With r2SCAN, we obtain for Sr₂₃Hf₄RuO₃₂(001) surface (No. 65) a surface energy of 0.65 J/m2.
Calculations on manganese metagermanate(221̄) surface (No. 15) with r2SCAN+U yield a surface energy of 0.88 J/m2.
With r2SCAN+rVV10, we obtain for the (110) surface of Ga4SnBi2Te (I-42m) a surface energy of 0.56 J/m2.
With r2SCAN, we obtain for V₃GaC₂(101̄1) surface (No. 194) a surface energy of 2.23 J/m2.